Computed values

AlCa$_{16}$O$_{48}$V$_{15}$ (#2) by r2SCAN+U → shear modulus 104 GPa, Young's modulus 264 GPa
La2Zn12Al5 (R-3m) by r²SCAN → shear modulus 42 GPa, Young's modulus 108 GPa
CaF$_{6}$Mn$_{2}$ (#136) by r2SCAN+rVV10 → shear modulus 26 GPa, Young's modulus 70 GPa
GdScGe2O7 (C2) by r²SCAN → shear modulus 44 GPa, Young's modulus 118 GPa